Computed values

B1 Pt4 (space group I4_1/amd, #141) was studied in DFT (r2SCAN), where its field gradient Vzz (Pt) equals 7.05 ×10²¹ V/m² and its field gradient's asymmetry (Pt) equals 0.86.

Ga4 Ir1 Y1 (space group Pmma, #51) was studied in DFT (r2SCAN), where its field gradient Vzz (Ir) equals -8.64 ×10²¹ V/m², its field gradient's asymmetry (Ir) equals 0.34, its quadrupole coupling size (Ir) equals 170 MHz and its highest NQR line (Ir) equals 86.8 MHz.